Relaxed structures from a DFT study of the etch step *Ti + *OH + HF(g) → *Ti-F + H2O(g) (HF turning OH into H2O; once the site has reacted with 1 HF) on bare anatase TiO2(101)

They can include metastable forms and reference structures, such as a clean host or a free molecule. Learned potentials proposed many of the starting structures, and made any amorphous part.

A slab (F2O95Ti48), relaxed in r2SCAN+rVV10 with the first 36 atoms held:
145
Lattice="11.3252 0 0 0 10.2475 0 0 0 27.5" pbc="T T F"
O 3.773 1.525 6
O 7.548 1.525 6
O 11.323 1.525 6
O 1.885 6.649 6
O 5.661 6.649 6
O 9.436 6.649 6
O 1.886 3.627 6.66
O 5.661 3.627 6.66
O 9.436 3.627 6.66
O 3.773 8.751 6.66
O 7.548 8.751 6.66
O 11.323 8.751 6.66
Ti 3.774 3.12 6.878
Ti 7.549 3.12 6.878
Ti 11.324 3.12 6.878
Ti 1.886 8.243 6.878
Ti 5.661 8.243 6.878
Ti 9.436 8.243 6.878
Ti 3.773 0.345 7.408
Ti 7.548 0.345 7.408
Ti 11.323 0.345 7.408
O 3.773 5.083 7.402
O 7.548 5.083 7.402
O 11.323 5.083 7.402
Ti 1.885 5.469 7.408
Ti 5.66 5.469 7.408
Ti 9.435 5.469 7.408
O 1.886 10.207 7.402
O 5.661 10.207 7.402
O 9.436 10.207 7.402
O 3.773 2.171 8.378
O 7.549 2.171 8.378
O 11.324 2.171 8.378
O 1.886 7.295 8.378
O 5.661 7.295 8.378
O 9.436 7.295 8.378
O 7.549 10.166 9.448
O 1.886 5.033 9.466
O 5.659 5.039 9.452
O 9.438 5.039 9.452
O 3.774 10.167 9.452
O 11.323 10.167 9.452
Ti 3.775 1.67 10.32
Ti 7.549 1.671 10.319
Ti 11.322 1.669 10.32
Ti 1.887 6.776 10.306
Ti 5.661 6.794 10.32
Ti 9.438 6.793 10.321
O 1.886 2.072 10.374
O 5.661 2.071 10.371
O 9.437 2.072 10.371
O 0.002 7.189 10.373
O 3.77 7.189 10.373
O 7.549 7.192 10.369
O 7.548 3.565 10.949
O 1.886 8.688 10.934
O 5.66 8.689 10.936
O 9.438 8.689 10.936
O -0.001 3.563 10.955
O 3.773 3.563 10.955
Ti 1.885 3.929 11.037
Ti 5.661 3.953 10.996
Ti 9.436 3.952 10.996
Ti 0.004 9.07 10.992
Ti 3.767 9.071 10.991
Ti 7.548 9.072 10.986
O 0.009 0.615 11.846
O 3.763 0.615 11.846
O 7.549 0.61 11.839
O 5.661 5.736 11.843
O 9.436 5.736 11.843
O 1.886 5.732 11.852
O 1.886 3.525 13.013
O 5.653 3.535 12.964
O 9.444 3.535 12.964
O 0 8.662 12.952
O 3.772 8.662 12.953
O 7.549 8.657 12.951
Ti 3.781 0.2 13.805
Ti 7.548 0.198 13.803
Ti 11.316 0.201 13.805
Ti 1.887 5.3 13.765
Ti 5.663 5.322 13.813
Ti 9.437 5.321 13.814
O 1.886 0.591 13.899
O 5.659 0.586 13.857
O 9.438 0.587 13.857
O 0.004 5.7 13.86
O 3.769 5.701 13.86
O 7.549 5.7 13.862
O 7.549 2.081 14.412
O 1.886 7.205 14.419
O 5.661 7.2 14.423
O 9.437 7.2 14.423
O 3.776 2.069 14.478
O 11.322 2.068 14.479
Ti 5.662 2.482 14.494
Ti 9.432 2.48 14.493
Ti 0.008 7.593 14.475
Ti 3.764 7.592 14.475
Ti 7.548 7.603 14.478
Ti 1.885 2.417 14.628
O 3.775 9.353 15.336
O 7.549 9.357 15.335
O 11.323 9.353 15.336
O 5.652 4.242 15.353
O 9.444 4.243 15.353
O 1.887 4.273 15.388
O 5.717 2.005 16.431
O 9.382 2.004 16.43
O 3.776 7.118 16.419
O 7.549 7.11 16.428
O 11.322 7.118 16.419
O 1.887 2.061 16.553
Ti 1.887 3.872 17.248
Ti 5.66 3.834 17.397
Ti 9.44 3.834 17.398
O 0.005 4.221 17.407
O 3.768 4.221 17.406
O 7.549 4.222 17.392
Ti 7.549 8.932 17.389
Ti 3.812 8.968 17.354
Ti 11.286 8.967 17.355
O 5.675 9.329 17.353
O 9.423 9.329 17.353
O 1.886 9.4 17.385
Ti 5.684 1.058 17.932
Ti 9.413 1.057 17.931
Ti 0.005 6.195 17.938
Ti 3.769 6.195 17.938
Ti 7.549 6.167 17.933
O 3.821 0.566 18.073
O 11.277 0.566 18.074
O 1.887 5.702 18.129
O 7.549 0.519 18.181
Ti 1.886 0.875 18.203
O 5.66 5.674 18.154
O 9.438 5.674 18.154
O 5.662 2.656 18.802
O 9.436 2.657 18.802
O 3.785 7.808 18.778
O 7.549 7.773 18.801
O 11.313 7.807 18.778
F 1.887 2.793 18.873
F 1.887 0.473 19.923
